Simulation summary

formula & space group & case & functional & remark & A_iso(²⁹Si) [MHz] & ²⁹Si anisotropic hyperfine parameter b (with A∥ = a + 2b) [MHz] \\
\hline
diamond cubic silicon & #227 & Zn–Zn complex (Zn(Si)–Zn(Si)), charge +1, spin 1/2, about C2h symmetry, nucleus: Si with 4 Si at 2.35 to 2.36 Å, 5.9 Å from the atom with the most spin, mean of 4 alike & r2SCAN on HSE06 geometries & probably depends on the cell's size; sensitive to the k-mesh; rough, as it's sensitive to the k-mesh; the isotropic part lacks core polarization & -2.02 & -1.20 \\
3C-silicon carbide & #216 & Si interstitial (Si(i)), 3C polytype, charge +1, spin 1/2, about Cs symmetry, nucleus: Si with 4 C at 1.80 to 1.93 Å and 1 Si at 2.32 Å, 2.32 Å from the atom with the most spin & r2SCAN on HSE06 geometries & this charge is never the stable one; the state is in doubt; the isotropic part lacks core polarization & -39.5 & -0.51 \\
beta-silicon nitride & - & O–vacancy complex (O(i)–V(Si)), charge -3, spin 1/2, about Cs symmetry, nucleus: Si with 4 N at 1.62 to 1.79 Å, 4.82 Å from the atom with the most spin & PBEsol on HSE06 geometries & the isotropic part lacks core polarization & -4.14 & -0.61 \\